DFT results

Crystal, Symmetry, System, Theory, Remark, Result, experiment
Mg2O4Si, Fd-3m, -, PBEsol, -, unit cell dimension a 8.077 Å; crystallographic density Dx 3.547 g/cc; average nearest-neighbor distance 1.785 Å; shortest center-to-vertex distance in the O coordination polyhedron 1.673 Å; distance from O to its farthest first-shell neighbor 1.673 Å, "a = 8.065 Å (γ, spinel type (ringwoodite), single crystal), density 3.56 g/cm³ (spinel, 298 K)"
SSeW, -, 2D sheet, PBEsol, doubtful, E_vac − E_VBM 5.05 eV, -
ordered CsCl0.5Br0.5, P4/mmm, -, MACE-MPA-0 (machine-learned potential), -, B0 14 GPa, -
AsSbSeTe2, -, 2D sheet, PBE, -, me* 0.11 m₀, -
Co2InP, P2_1, -, r2SCAN, "doubtful: the average over energy may be far from the value at the Fermi level itself, and can even change the other way", mean density of states in a window of roughly ±0.2 eV centred on EF 0.320 states/eV per atom, -
BiNbO6Pb2, P4/mmm, at 4 GPa, r2SCAN, -, dilatation ΔV/V -2.929 %, -
h-BN, -, at 3 GPa, B3LYP, -, computed band-gap energy 4.97 eV, "BN (hexagonal, P63/mmc) at ambient pressure: band gap 6.4 eV (approximate)"
KLiTe2, P63/mmc, -, PW91, without LO-TO splitting, highest-frequency Γ mode without LO–TO splitting 185 cm^-1, -
cubic perovskite AlLaO3, -, -, PBEsol, -, unit cell dimension a 3.771 Å; crystallographic density Dx 6.622 g/cc; average nearest-neighbor distance 2.042 Å; shortest center-to-vertex distance in the O coordination polyhedron 1.886 Å; distance from O to its farthest first-shell neighbor 1.886 Å, "a = 3.78 Å (perovskite); AlLaO3 (pseudocubic perovskite, R-3c): density 6.51 g/cm³ (single crystal, 298 K)"
corundum-type In2O3, R-3c, +2.4% biaxial strain in the (0001) plane, PBEsol, -, "computed direct gap Eg,dir 0.822 eV", unstrained In2O3 (Ia-3): band gap 2.61 eV
ordered W0.125Mo0.875N, P-6m2, +0.5% uniaxial strain along [0001], PET-OMat-S (machine-learned potential), -, atomic volume 10.2 Å³/atom, -
Cd3Se2Te, P3m1, +3.6% shear strain between [1-100] and [11-20], PBE0, -, "computed direct gap Eg,dir 1.213 eV", -
PdNi2, I4/mmm, spins ferromagnetic, PBE, -, enthalpy of formation 0.03 eV atom⁻¹, -
ZrTiCo2Sb2, P-4m2, -, r2SCAN, -, unit cell dimension a 4.218 Å; c 5.968 Å; crystallographic density Dx 7.826 g/cc; average nearest-neighbor distance 2.575 Å, -
Al9NbTaTi, Fmm2, -, r2SCAN, -, distance from Ta to its farthest first-shell neighbor 2.874 Å, -
TaW4, R-3m, -, rev-vdW-DF2, -, enthalpy of formation -0.08 eV atom⁻¹, -
Ag5CuSn2, Pmm2, -, PBE, without LO-TO splitting, highest-frequency Γ mode without LO–TO splitting 152 cm^-1, -
ordered Ga0.75Al0.25Sb, R3m, -, WC, doubtful: the gap is so narrow that the bands may be crossed or inverted, "computed direct gap Eg,dir 0.113 eV", -
Cu3Au-type MnNi3, -, -, PBEsol, -, unit cell dimension a 3.504 Å; crystallographic density Dx 8.916 g/cc; average nearest-neighbor distance 2.478 Å, a = 3.58 Å (cP4)
CoFe6Pt, Amm2, -, PET-OMat-S (machine-learned potential), -, wavenumber of the lowest-lying optical phonon at the Brillouin zone centre (negative if imaginary) 110.4 cm^-1, -
NRuTa, P4/nmm, -, r²SCAN+rVV10, -, mean density of states in a window of roughly ±0.2 eV centred on EF 0.578 states/eV per atom, -
ordered AlSe0.5S0.5, -, 2D sheet, HSE06, -, "computed direct gap Eg,dir 3.520 eV", -
TiCoMoAl, F-43m, -, PBE, without LO-TO splitting, highest-frequency Γ mode without LO–TO splitting 319 cm^-1, -
BN2Sb, P3m1, -, PET-MAD-S 1.6 (machine-learned potential), doubtful: it includes the strain energy of another functional's geometry, enthalpy of formation 0.45 eV atom⁻¹, -
GeO4Ti, P6_3mc, -, r²SCAN+D3(BJ), doubtful, orientationally averaged effective hole mass (harmonic average) 2.595 m₀, -
CdZnS2, P-6m2, started as P-6m2, PBEsol, -, enthalpy of formation -0.52 eV atom⁻¹, -
GeN4Si2, Pm, +0.5% uniaxial strain along [010], GFN1-xTB (tight binding), -, "computed direct gap Eg,dir 4.181 eV", -
Cl3V, -, 2D sheet, r2SCAN, "not the ground state; doubtful: the run may have ended in a false, metastable or unconverged electronic or spin state", vacuum work function 6.45 eV, -
Na2O5Sn2, P4/mmm, -, PBE, -, enthalpy of formation -1.45 eV atom⁻¹, -
IrMgO6Sr2, Fm-3m, -2.4% biaxial strain in the (001) plane, PBE, not the ground state; doubtful, energy relative to the unstrained structure 12.30 meV per atom, -
Al2Ga3InN3Sb3, P31m, -, PBEsol, -, atomic volume 19.6 Å³/atom, -
ordered Hf0.5Ti0.5FeH, Amm2, -, r2SCAN, doubtful, net magnetization 0.38 μB/atom, -